Computed values

Compound & System & Theory & Remark & Result \\
\hline
I-covered Si(100) at 8.5 I atoms/nm², starting from the clean p(2×2) buckled-dimer surface & removal of one surface atom as SiI3(g), 1.18 nm² cell & rev-vdW-DF2//r²SCAN+rVV10 & not checked against measurements; a rebuilt layer, which a real surface needn't reach; an upper bound & removal energy of the most easily removed site found, with surface species providing any ligands 1.44 eV \\
16-formula-unit anatase TiO2 cell containing 1 substitutional In_Ti and 1 interstitial H_i & lowest arrangement found, stress-free, space group Pm, the ideal anatase cell's axes a ≤ b & LDA & the same calculation in PBEsol on the r2SCAN+rVV10 structure missed its lab check & optical dielectric constant along the a axis 6.71; ε∞ along b 6.37; c-axis electronic dielectric constant 6.04 \\
the gas-phase dissociative electron attachment e⁻ + Hf(vinyl)(NMe2)3 → Hf(NMe2)3 + C2H3⁻ & - & ωB97M-V//ωB97X-D3(BJ) & not checked against measurements & thermochemical threshold at 0 K 3.27 eV \\
amorphous InGaZnO_x (In/Ga/Zn molar ratio 2/1/3) & O atom (bonded to 2 In and 2 Zn; 3.61 Å from the defect) at interstitial H (charge +1; as a hydroxyl; nearest metals Ga at 2.2 Å, Zn at 2.4 Å, Zn at 2.6 Å, Ga at 2.9 Å and In at 2.9 Å) & LAK on r²SCAN geometries & such values missed their lab check; a learned potential made the glass & ¹⁷O QCC (C_Q) 2.97 MHz \\
amorphous In-Zn oxide (In:Zn = 5:1) & O atom (bonded to 3 In and 1 Zn; 3.36 Å from the defect) at an O vacancy holding one H (charge -1; as H on metal; the missing O was bonded to 3 In; nearest metals In at 1.9 Å, In at 2.0 Å, In at 3.4 Å, In at 3.5 Å and Zn at 3.5 Å) & r²SCAN & such values missed their lab check; a learned potential made the glass; it may ionize in a larger cell; metals trap two of the electrons, and in HSE06 such forms are almost never as stable as charge +1 & ¹⁷O QCC (C_Q) 2.37 MHz; electric-field-gradient (EFG) asymmetry η 0.30 \\
amorphous InGaZnO_x (In/Ga/Zn molar ratio 2/3/1) & O atom (neighbours Ga at 1.80 Å (which has 4 O), In at 2.14 Å (6 O), In at 2.14 Å (6 O)), defect-free, quenched sample 6, 1 eV broadening, energy scale calibrated to ZnO's measured peak & r²SCAN with half a core hole & not checked against measurements; a learned potential made the glass & maximum cross-section σ_max of the 1st of 2 O K-edge absorption peaks 1.03 Mb; oxygen K-edge photoabsorption cross section at peak 2 of 2 1.01 Mb \\
AlH(CH3)2(ads) on (Al,Rh)-terminated RhAl(110) with preadsorbed Al (15.8 nm⁻²) & 1.01 nm² cell & RPBE//rev-vdW-DF2 & the same calculation in rev-vdW-DF2 missed its lab check on clean surfaces & adsorption energy ΔE_ads (exothermic negative) -0.84 eV \\
aqueous reaction SiF2NH(SiH2NH) (ring cluster model of silicon nitride) + HF2⁻ with Si–N cleavage at SiF2-NH & 3 further explicit waters, etchant at 1 mol/L, an alternative to the lowest path found, associative path & ωB97M-V/SMD//B3LYP-D4 & this method missed its lab check; ωB97M-V's Si-N barriers are far below those from measured etch rates & effective activation Gibbs energy at 25 °C (maximum rise above the lowest preceding minimum, reactants included) 26.5 kJ mol⁻¹ \\
amorphous GaZnO_x (Ga/Zn = 1/1) & Ga atom (bonded to 4 O; 3.05 Å from the defect) at interstitial H (charge -1; as H on metal; nearest metals Zn at 1.7 Å, Zn at 1.8 Å, Ga at 3.0 Å, Ga at 3.1 Å and Ga at 3.1 Å) & r²SCAN & such values missed their lab check; a learned potential made the glass; usually not the lowest form at this charge & ⁷¹Ga QCC (C_Q) 14.5 MHz; electric-field-gradient (EFG) asymmetry η 0.83 \\
(110) surface of aluminum, initially bare, with 13.3 fluorine atoms added per square nanometer & recoil ejection of F from the surface, kick along the outward normal to the F atom, which has 1 F-Al bond to the surface and is outermost, 0.90 nm² cell at 0 K & PBEsol on r²SCAN geometries & the same calculation in r2SCAN missed its lab check on differences between elements' cohesive energies & vertical dissociation energy for removing a neutral fluorine atom at fixed geometry 7.26 eV \\
β-trisilicon tetranitride & Pd replacing Si, charge 0, spin 1, about C1 symmetry, nucleus: N with 2 Si at 1.72 to 1.73 Å and 1 Pd at 1.98 Å, 1.98 Å from the atom with the most spin & DD-PBE0 on HSE06 geometries & the ground state is unsure; the sign means little, as η is near 1 & CQ(¹⁴N) 3.36 MHz \\
ordinary Si-O bond near the interface of Si4O5N2 with Si(001) & 1.4 Å into the amorphous Si4O5N2 from interface 1, total charge 0, reaction: among the atoms of Si-O + H2O, a step that breaks O-H and forms Si-O and O-H & HSE06 + transition-state theory with a kT/h prefactor & one path at one site in one model; a more direct path may be much lower; an end point may not be fully relaxed; not checked against measurements & base-10 logarithm of the zero-point-corrected forward rate in s⁻¹ at 125 °C -10.1; base-10 logarithm of the zero-point-corrected forward rate in s⁻¹ at 400 °C -0.5; common logarithm of the zero-point-corrected back-reaction rate in s⁻¹ at 125 °C 1.5; common logarithm of the zero-point-corrected back-reaction rate in s⁻¹ at 400 °C 6.4 \\